Computed values

crystal  symmetry  case  functional  result
HfMoGe  P31m  W atom occupying a Hf lattice site (WHf), 1 of 9 replaced  GGA-PBEsol  density of states within about 0.4 eV of the Fermi energy 0.816 states/eV per atom
FeCo3  P-3m1  -  GGA-PBEsol  density of states within about 0.4 eV of the Fermi energy 1.198 states/eV per atom; spin polarization near the Fermi level -15.65 %; largest atomic spin magnetic moment 1.612 μB
Nb4WCr3N4  P4mm  neutral Nb vacancy (site 2 of 4), 48-atom cell  r²SCAN  density of states within about 0.4 eV of the Fermi energy 0.385 states/eV per atom
Zr3Ti2TaN6  C2/m  P substituting for N (site 2 of 2), 1 in 18  r2SCAN+SOC  density of states within about 0.4 eV of the Fermi energy 0.393 states/eV per atom
Mg3La4Ag  P4/mmm  Pd atom occupying an Ag lattice site (PdAg), 1 of 4 replaced  r2SCAN+SOC  density of states within about 0.4 eV of the Fermi energy 0.945 states/eV per atom
Ca2MgZn4Al3  P-4m2  neutral Ca-on-Al antisite (CaAl) (5-fold site), supercell of 30 atoms  r2SCAN+D3(BJ)-ATM  density of states within about 0.4 eV of the Fermi energy 0.416 states/eV per atom
Sc3AgAl3Ge2  P31m  -  HSE06  density of states within about 0.4 eV of the Fermi energy 0.365 states/eV per atom
HfTiCu  P4/mmm  Zr atom occupying a Hf lattice site (ZrHf), 1 of 8 replaced  GGA-PBEsol  density of states within about 0.4 eV of the Fermi energy 0.732 states/eV per atom